| Compound | Symmetry | Case | Functional | Remark | Result |
|---|---|---|---|---|---|
| PtPd2NiGe4 | Pm | - | GGA-PBEsol | - | density of states within about 0.2 eV of the Fermi energy 0.322 states/eV per atom |
| Ta4AlSiC2 | Pm | at 20 GPa | GGA-PBEsol | - | density of states within about 0.2 eV of the Fermi energy 0.338 states/eV per atom |
| La2Au4GaSb | R-3m | - | PW91 | - | density of states within about 0.2 eV of the Fermi energy 0.389 states/eV per atom |
| Mo | Im-3m | +1.2% uniaxial strain along [111] | GGA-PBE | - | density of states within about 0.2 eV of the Fermi energy 0.629 states/eV per atom; Fermi velocity averaged over the Fermi surface 7.851 10⁵ m/s; strain-induced change in total energy 2.009 meV per atom; uniaxial tensile stress (negative in compression) 3.130 GPa |
| CoPdNi2Ge4 | Pm | -1.5% uniaxial strain along [100] | optB86b-vdW | - | density of states within about 0.2 eV of the Fermi energy 0.320 states/eV per atom |
| TaSe2 | - | 2D form | GGA-PBEsol | - | density of states within about 0.2 eV of the Fermi energy 0.607 states/eV per atom |
| Au2C | P4_2/mnm | - | r²SCAN | - | density of states within about 0.2 eV of the Fermi energy 0.714 states/eV per atom |
| ScCo6InN2 | P4/mmm | - | RPBE | - | density of states within about 0.2 eV of the Fermi energy 0.552 states/eV per atom; spin polarization P close to the Fermi level -26.54 %; largest local magnetic moment (spin contribution) 0.955 μ_B |
| ZrS | P4/nmm | - | PBE+SOC | - | density of states within about 0.2 eV of the Fermi energy 0.622 states/eV per atom; Fermi velocity averaged over the Fermi surface 5.360 10⁵ m/s |
| ordered Ba1.5Sr0.5Bi | Immm | -0.75% biaxial strain in the (010) plane | DFT-LDA | - | density of states within about 0.2 eV of the Fermi energy 0.387 states/eV per atom |
| VSSe | - | 2D form | GGA-PBEsol | - | density of states within about 0.2 eV of the Fermi energy 0.673 states/eV per atom; spin polarization P close to the Fermi level -9.87 %; largest local magnetic moment (spin contribution) 0.294 μ_B |
| InGa3NSb3 | R3m | - | r²SCAN | - | density of states within about 0.2 eV of the Fermi energy 0.360 states/eV per atom |
| WNbTe4 | - | sheet | r²SCAN | - | density of states within about 0.2 eV of the Fermi energy 0.332 states/eV per atom |
| NdLaTe6 | - | 2D form | r2SCAN+D3(BJ) | doubtful | density of states within about 0.2 eV of the Fermi energy 0.222 states/eV per atom; spin polarization P close to the Fermi level 16.03 % |
| L10 PtPd | P4/mmm | - | RPBE | - | density of states within about 0.2 eV of the Fermi energy 1.975 states/eV per atom; Fermi velocity averaged over the Fermi surface 3.076 10⁵ m/s |
| Ba2BiNbO6 | P4/mmm | - | WC | - | density of states within about 0.2 eV of the Fermi energy 0.115 states/eV per atom |
| WSiC2 | P3m1 | - | GGA-PBE | - | density of states within about 0.2 eV of the Fermi energy 0.350 states/eV per atom |
| PdNi7 | C2/m | - | WC | - | density of states within about 0.2 eV of the Fermi energy 1.602 states/eV per atom; spin polarization P close to the Fermi level -78.77 %; largest local magnetic moment (spin contribution) 0.703 μ_B |
| Ti6GaAlC2 | P4/mmm | - | GGA-PBE | - | density of states within about 0.2 eV of the Fermi energy 0.589 states/eV per atom |
| Ag3CuSn2 | Immm | - | GGA-PBEsol | - | density of states within about 0.2 eV of the Fermi energy 0.339 states/eV per atom |
| Cd2MoSiO6 | Fm-3m | - | GGA-PBEsol | - | density of states within about 0.2 eV of the Fermi energy 0.330 states/eV per atom; spin polarization P close to the Fermi level 67.76 % |
| ReSSe | - | 2D form | MS2 | - | density of states within about 0.2 eV of the Fermi energy 0.670 states/eV per atom |
| WTi3N4 | P-3m1 | - | GGA-PBEsol | - | density of states within about 0.2 eV of the Fermi energy 0.402 states/eV per atom |
| monoclinic TaTe2 | C2/m | - | LDA (VWN) | - | density of states within about 0.2 eV of the Fermi energy 0.363 states/eV per atom |
| WSnSe4 | P-6m2 | - | rev-vdW-DF2 | - | density of states within about 0.2 eV of the Fermi energy 0.331 states/eV per atom; Hill shear modulus 16.60 GPa; Hill-averaged Young's modulus 43.49 GPa; single-crystal elastic constant C11 111.1 GPa; single-crystal elastic constant C12 26.65 GPa; single-crystal elastic constant C13 20.25 GPa |
| NbTiN2 | P4/mmm | +2% biaxial strain in the (100) plane | GGA-PBEsol | - | density of states within about 0.2 eV of the Fermi energy 0.458 states/eV per atom; Fermi velocity averaged over the Fermi surface 7.793 10⁵ m/s; strain-induced change in total energy 13.74 meV per atom; average of the two in-plane principal stresses (tension taken as positive) 11.59 GPa |
| Bi4P3Cl3 | C2/m | -2.25% biaxial strain in the (001) plane, other dimensions held | PBE+D3(BJ) | - | density of states within about 0.2 eV of the Fermi energy 0.310 states/eV per atom; strain-induced change in total energy 8.331 meV per atom; average of the two in-plane principal stresses (tension taken as positive) -2.398 GPa |
| TiNbGe2 | Cmmm | - | GGA-PBEsol | - | density of states within about 0.2 eV of the Fermi energy 0.533 states/eV per atom; Fermi velocity averaged over the Fermi surface 4.084 10⁵ m/s |
| CSi7 | Pm | -4.5% uniaxial strain along [100] | GFN1-xTB (tight binding) | - | density of states within about 0.2 eV of the Fermi energy 0.042 states/eV per atom; strain-induced change in total energy 22.45 meV per atom; uniaxial tensile stress (negative in compression) -8.305 GPa |
| HfZr2CN2 | I4mm | +1.6% biaxial strain in the (001) plane | PW91 | - | density of states within about 0.2 eV of the Fermi energy 0.280 states/eV per atom; strain-induced change in total energy 11.40 meV per atom; average of the two in-plane principal stresses (tension taken as positive) 8.549 GPa |
| BaSrAl7Ge | P4mm | +2% biaxial strain in the (001) plane | GGA-PBE | - | density of states within about 0.2 eV of the Fermi energy 0.341 states/eV per atom; strain-induced change in total energy 4.668 meV per atom; average of the two in-plane principal stresses (tension taken as positive) 1.678 GPa |
| α-NiS | P6_3/mmc | -1% uniaxial strain along [1-100] | GGA-PBEsol | - | density of states within about 0.2 eV of the Fermi energy 0.615 states/eV per atom; strain-induced change in total energy 0.323 meV per atom; uniaxial tensile stress (negative in compression) -0.835 GPa |